{"compound": "CaSn2N2", "space_group": "P-3m1", "method": "r²SCAN", "static dielectric constant": 17}
{"compound": "LuRuH3", "space_group": "Pm-3m", "method": "r²SCAN", "ΔHf [eV per atom]": -0.5}
{"compound": "Cs3BiO4", "space_group": "Pnma", "method": "r²SCAN+rVV10", "lowest zone-centre optical mode frequency [1/cm]": 17, "highest optical phonon frequency for q → 0 including the nonanalytic term [1/cm]": 646}
{"compound": "delafossite AgScO2", "space_group": "R-3m", "method": "r²SCAN", "DOS effective mass of electrons mde [m_0]": 0.79, "minimum directional electron effective mass [m_0]": 0.30, "effective electron mass mn* in the direction of largest mass [m_0]": 1.33, "energy of the next band above the CBM at the same k-point, relative to the CBM [eV]": 2.15, "DOS effective mass md* for holes [m_0]": 4.05, "hole effective mass in the lightest direction [m_0]": 0.82}